Q: What does r2SCAN+U give for Ni2SeO3F2 (Pnma, orthorhombic)?
A: The volume is 11.7 Å³ per atom.

Task: estimate the r2SCAN+U result for Pu2LiNaBr8 (P2/m, monoclinic).
Answer: volume 33.0 Å³ per atom